Calculated properties

When LuZrFe$_{4}$ (F$\bar{4}$3m) is calculated with DFT (r2SCAN), the net spin moment is 1.2 μ_B/atom.

When BaLu2NiO5 (Pnma) is calculated with r2SCAN+U, the net spin moment is 0.0 μ_B/atom.

When Ho$_{5}$Tl$_{3}$ (Cmmm) is calculated with DFT (r2SCAN) (remark: 4f moments left out), the net spin moment is 0.0 μ_B/atom.

We ran hybrid DFT (HSE06) on TlCaHfF$_{7}$ (Cmcm) and found that its net spin moment is 0.0 μ_B/atom.

We ran DFT (r2SCAN) on Li$_{8}$HfO$_{6}$ (R$\bar{3}$) and found that its net spin moment is 0.0 μ_B/atom.

When KLa2Cu2As3 (R-3m) is calculated with DFT (r2SCAN), the net spin moment is 0.0 μ_B/atom.

We ran r2SCAN+rVV10 on NaNbCl$_{6}$ (C2) and found that its net spin moment is 0.0 μ_B/atom.

When NbReB (P$\bar{6}$2m) is calculated with DFT (r2SCAN), the net spin moment is 0.0 μ_B/atom.